DFT results

Within ωB97M-V//ωB97X-D3(BJ), the reactant complex of the gas-phase ligand exchange MoH2(EtCp)2 + Al(CH3)3 → MoH(EtCp)2(CH3) + AlH(CH3)2 (singlet) (remark: not checked against measurements) is found to have a 298 K enthalpy referenced to the isolated reactants of -70.1 kJ/mol.
the gas-phase NbBr5···SiH(CH3)3 adduct formed prior to ligand exchange to NbHBr4 and SiBr(CH3)3 (singlet) was studied in ωB97M-V//ωB97X-D3(BJ) (remark: not checked against measurements), where its 298 K enthalpy referenced to the isolated reactants equals -47.0 kJ/mol.
Within r²SCAN-D4//ωB97X-D3(BJ), the exit-channel complex of the gas-phase Al(CH3)2Cl + SnCl4 → Al(CH3)Cl2 + Sn(CH3)Cl3 ligand exchange (singlet) (remark: not checked against measurements) is found to have a 298 K enthalpy referenced to the isolated reactants of -149.8 kJ/mol.
the reactant complex of the gas-phase oxidative addition RhCp(CO) + PH3 → RhH(PH2)Cp(CO) (singlet) was studied in PBE0-D3(BJ)//ωB97X-D3(BJ) (remark: not checked against measurements), where its 298 K enthalpy referenced to the isolated reactants equals -203.5 kJ/mol.
the entrance complex for the CrO2Cl + CH3Cl abstraction channel of the gas-phase CrO2Cl2 + CH3 reaction (doublet) was studied in ωB97M-V//ωB97X-D3(BJ) (remark: not checked against measurements), where its 298 K enthalpy referenced to the isolated reactants equals 1.8 kJ/mol.
the product complex of the gas-phase protolysis NbCp(CO)4 + CH3OH → Nb(CH3O)(CO)4 + CpH (singlet) was studied in PBE0-D3(BJ)//ωB97X-D3(BJ) (remark: not checked against measurements), where its 298 K enthalpy referenced to the isolated reactants equals 111.4 kJ/mol.
Within r²SCAN-D4//ωB97X-D3(BJ), the reactant complex of the gas-phase oxidative addition Ru(chd)(CO)2 + H2S → RuH(chd)(SH)(CO)2 (singlet; chd: 1,3-cyclohexadiene) (remark: not checked against measurements) is found to have a 298 K enthalpy referenced to the isolated reactants of -88.2 kJ/mol.
the reactant complex of the gas-phase protolysis Sc(CH3O)2Cl + CH3OH → Sc(CH3O)3 + HCl (singlet) was studied in r²SCAN-D4//ωB97X-D3(BJ) (remark: not checked against measurements), where its 298 K enthalpy referenced to the isolated reactants equals -107.2 kJ/mol.